DFT results

PBEsol run on Y3AlN (Pm-3m), Zn substituting for Al, 1 in 7 finished: substitution energy E_sub = 0.58 eV
HSE06+D3(BJ) run on trigonal Cu2PtC6N8H6 (No. 164) finished: theoretical largest energy gap near the Fermi level = 3.847 eV, theoretical HOMO-LUMO gap = 3.847 eV
r²SCAN run on rhombohedral Ca3Pd2 (No. 148), neutral Ca on the Pd site (Ca(Pd)), 30-atom cell finished: density of electronic states g(E) within roughly 0.4 eV on either side of the Fermi level = 0.478 states/eV per atom
r²SCAN run on rhombohedral Ba2LaO6Ta (No. 148), Ac-for-Ba substitution (Ac(Ba)), 1 in 8 finished: lattice constant a = 6.165 angstrom, cell parameter along the c axis = 14.71 angstrom, average bond length at the dopant site (3 nearest neighbors) = 2.565 angstrom, per-atom volume change ΔV/V0 = -0.329 %
PBEsol run on W2Mo9 (C2/m), (001) surface, 10.9 Å film finished: surface formation energy = 3.65 J/m²
HSE06 run on orthorhombic H2INa3 (No. 71), (010) facet, 9.4 Å film finished: theoretical band gap = 4.58 eV
HSE06 run on Cu3AsS4 (P-43m), neutral Zn interstitial, 32-atom cell, from the pure elements (remark: doubtful: it includes the strain energy of another functional's geometry) finished: E_form = 0.53 eV
MACE-MPA-0 (machine-learned potential) run on tetragonal Mg2P4SiSn (No. 82) finished: frequency of the lowest Γ-point optical mode (negative values denote imaginary frequencies) = 110.9 cm-1
LDA run on Hf2WTiO8 (Imm2), (100) surface, 10.0 Å film (remark: doubtful: it includes the strain energy of another functional's geometry) finished: surface formation energy = 1.50 J/m²
r²SCAN run on tetragonal Cu2Ge4HfTi (No. 99), neutral Cu on the Ti site (Cu(Ti)), 32-atom cell, from the pure elements finished: E_form = 3.24 eV
r²SCAN run on monoclinic Au4Ta (No. 12), Ti-for-Ta substitution (Ti(Ta)), 1 in 6 finished: density of electronic states g(E) within roughly 0.4 eV on either side of the Fermi level = 0.629 states/eV per atom
N12 run on tetragonal Ge3Nb4V (No. 140), (101) facet, 11.2 Å film finished: workfunction = 3.80 eV
r²SCAN run on Mo3V, (010) slab, about 9 Å thick ({110} on the underlying cubic axes) (remark: doubtful) finished: density of electronic states g(E) within roughly 0.2 eV on either side of the Fermi level = 0.736 states/eV per atom
PET-MAD-S 1.6 (machine-learned potential) run on Y3ScC2Se2 (P3m1) finished: frequency of the lowest Γ-point optical mode (negative values denote imaginary frequencies) = 77.48 cm-1
r2SCAN+rVV10 run on Rb2MnBr4 (I4/mmm), Se substituting for Br (next to 1 Mn), 1 in 16 finished: net spin magnetization integrated over the cell = 1 μ_B, highest spin moment of any atom = 4.522 μ_B
HSE06 run on ullmannite-type IrSSb, (001) facet, 15.1 Å film finished: theoretical smallest direct gap = 1.156 eV